First-principles data

According to r2SCAN+rVV10, Ce2SiBr2 (space group R-3m) has an out-of-plane distance between a layer's outermost nuclei of 6.92 angstrom, a relaxation strain of the exfoliated layer of 0.0 %, a centre-to-centre layer separation in the crystal of 9.93 angstrom and a shortest interlayer contact distance d_min of 3.92 angstrom.

At the r2SCAN+rVV10 level, SrCaRhSi (space group R3m) shows an out-of-plane distance between a layer's outermost nuclei of 3.83 angstrom, a relaxation strain of the exfoliated layer of 2.0 %, a centre-to-centre layer separation in the crystal of 7.96 angstrom and a shortest interlayer contact distance d_min of 4.52 angstrom.

According to r2SCAN+rVV10, GeP (space group R3m) has an out-of-plane distance between a layer's outermost nuclei of 4.57 angstrom, a relaxation strain of the exfoliated layer of -0.2 %, a centre-to-centre layer separation in the crystal of 7.74 angstrom and a shortest interlayer contact distance d_min of 3.80 angstrom.

At the r2SCAN+rVV10 level, NpCl2F2 (space group P-1) shows an out-of-plane distance between a layer's outermost nuclei of 3.51 angstrom, a centre-to-centre layer separation in the crystal of 5.91 angstrom and a shortest interlayer contact distance d_min of 3.17 angstrom.

According to r2SCAN+rVV10, C6H5AgN2O2S (space group P21/c) has an out-of-plane distance between a layer's outermost nuclei of 10.24 angstrom, a centre-to-centre layer separation in the crystal of 9.74 angstrom and a shortest interlayer contact distance d_min of 2.29 angstrom.

According to r2SCAN+rVV10, SrPb2As2 (space group R-3m) has an out-of-plane distance between a layer's outermost nuclei of 6.84 angstrom, a relaxation strain of the exfoliated layer of -1.7 %, a centre-to-centre layer separation in the crystal of 9.38 angstrom and a shortest interlayer contact distance d_min of 3.65 angstrom.

According to r2SCAN+rVV10, Nb3TeBr3Cl4 (space group P3m1) has an out-of-plane distance between a layer's outermost nuclei of 3.69 angstrom, a relaxation strain of the exfoliated layer of 0.2 %, a centre-to-centre layer separation in the crystal of 6.59 angstrom and a shortest interlayer contact distance d_min of 3.57 angstrom.

At the r2SCAN+rVV10 level, Zr2NbS6 (space group C2/m) shows an out-of-plane distance between a layer's outermost nuclei of 2.98 angstrom, a relaxation strain of the exfoliated layer of 0.0 %, a centre-to-centre layer separation in the crystal of 5.88 angstrom and a shortest interlayer contact distance d_min of 3.53 angstrom.